formula & symmetry & functional & remark & energy at which direct absorption first reaches 1 per micrometre [eV] & calculated absorption onset relative to the band gap [eV] & energy at which direct absorption first reaches 10 per micrometre [eV] & absorption coefficient at 589 nm from direct transitions [per μm] & ideal solar cell efficiency η (thickness L = 0.5 μm, direct absorption) [%] \\
\hline
RbSrTaO₄ & #11 & r2SCAN shifted to the HSE06 gap & - & 5.97 & 0.43 & 7.18 & 0.00 & 0.0 \\
Y₃AsO₇ & #63 & r2SCAN shifted to the HSE06 gap & - & 5.13 & 0.53 & 5.72 & 0.00 & 0.0 \\
potassium yttrium pyrophosphate & #14 & r2SCAN shifted to the HSE06 gap & - & 7.98 & 1.08 & 8.30 & 0.00 & 0.0 \\
K₂CeBiS₄ & #10 & r2SCAN+rVV10 shifted to the HSE06 gap & - & 2.97 & 0.22 & 5.18 & 0.00 & 3.6 \\
Ba2VO4 & I4/mmm & r2SCAN+U shifted to the HSE06 gap & - & 4.15 & 1.46 & 4.44 & 0.00 & 0.9 \\
C₅H₆CoO₄ & #13 & r2SCAN+rVV10 shifted to the HSE06 gap & - & 5.19 & 0.05 & 5.75 & 0.00 & 0.0 \\
CH₃NdO₇S & #78 & r2SCAN+rVV10 shifted to the HSE06 gap & 4f levels left out & 6.67 & 0.23 & 7.46 & 0.00 & 0.0 \\
C₈H₁₄N₂O₂ & #2 & r2SCAN+rVV10 shifted to the HSE06 gap & - & 4.30 & 0.03 & 4.34 & 0.00 & 0.0 \\
SiO2 & Cmce & r2SCAN shifted to the HSE06 gap & - & 9.00 & 1.82 & 9.52 & 0.00 & 0.0 \\
LiNp₄O₁₂ & #2 & r2SCAN shifted to the HSE06 gap & - & 3.03 & 0.28 & 4.54 & 0.00 & 3.5 \\
Na2ZnGe2S6 & Cc & r2SCAN shifted to the HSE06 gap & - & 3.63 & 0.14 & 4.14 & 0.00 & 0.8 \\
MgAs₂O₆ & #162 & r2SCAN shifted to the HSE06 gap & - & 5.47 & 0.18 & 6.36 & 0.00 & 0.0 \\
Sr(PF6)Cl & R3m & r2SCAN shifted to the HSE06 gap & - & 7.66 & 0.67 & 8.26 & 0.00 & 0.0 \\
KNaZrS3 & C2/c & r2SCAN+rVV10 shifted to the HSE06 gap & - & 3.04 & 0.24 & 3.29 & 0.00 & 3.7 \\
InTaF₆ & #1 & r2SCAN shifted to the HSE06 gap & - & 4.90 & 0.06 & 5.12 & 0.00 & 0.0 \\
K₃PtF₇ & #127 & r2SCAN shifted to the HSE06 gap & - & 4.95 & 0.07 & 5.22 & 0.00 & 0.0 \\
RbAgGa₂Br₈ & #147 & r2SCAN+rVV10 shifted to the HSE06 gap & - & 4.31 & 0.57 & 4.65 & 0.00 & 0.0 \\
MnGaCl₅ & #15 & r2SCAN+U+rVV10 shifted to the HSE06 gap & - & 4.82 & 0.38 & 5.57 & 0.00 & 0.0 \\
SrCd₂Br₆ & #12 & r2SCAN+rVV10 shifted to the HSE06 gap & - & 3.96 & 0.05 & 4.67 & 0.00 & 0.0 \\
CsNaTlBr₃ & #11 & r2SCAN+rVV10 shifted to the HSE06 gap & - & 4.38 & 0.03 & 4.58 & 0.00 & 0.0 \\
MgMnV₂O₆ & #8 & r2SCAN+U shifted to the HSE06 gap & - & 3.52 & 0.01 & 4.28 & 0.00 & 1.1 \\
Mg₂CdO₃ & #9 & r2SCAN shifted to the HSE06 gap & - & 3.29 & 0.09 & 3.91 & 0.00 & 2.3 \\
K6BaO4 & P63mc & r2SCAN shifted to the HSE06 gap & - & 3.53 & 0.39 & 4.09 & 0.00 & 1.2 \\
C₁₀H₁₄CrN₂NaO₈ & #15 & r2SCAN+rVV10 shifted to the HSE06 gap & - & 6.37 & 0.89 & 6.53 & 0.00 & 0.0 \\
Sr2O(CN2) & R-3m & r2SCAN shifted to the HSE06 gap & - & 5.08 & 0.17 & 5.42 & 0.00 & 0.0 \\
Gd3MnAlS7 & P63 & r2SCAN shifted to the HSE06 gap & - & 2.89 & 0.06 & 3.20 & 0.00 & 5.7 \\
copper hydroxyfluoride & #14 & r2SCAN+rVV10 shifted to the HSE06 gap & - & 4.33 & 0.07 & 4.59 & 0.00 & 0.0 \\
Al₂SnOCl₆ & #14 & r2SCAN+rVV10 shifted to the HSE06 gap & - & 4.98 & 0.05 & 5.22 & 0.00 & 0.0 \\
monoclinic cadmium hydroxide & - & r2SCAN shifted to the HSE06 gap & - & 4.19 & 0.76 & 4.97 & 0.00 & 0.2 \\
NaCoHP₂O₇ & #1 & r2SCAN+U shifted to the HSE06 gap & - & 5.51 & 0.48 & 7.42 & 0.00 & 0.0 \\
Ag₂AsOF₅ & #44 & r2SCAN shifted to the HSE06 gap & - & 3.65 & 0.37 & 7.15 & 0.00 & 1.0 \\
ordered MnI₀.₅Br₁.₅ & #164 & r2SCAN+U+rVV10 shifted to the HSE06 gap & - & 4.38 & 0.77 & 4.98 & 0.00 & 0.0 \\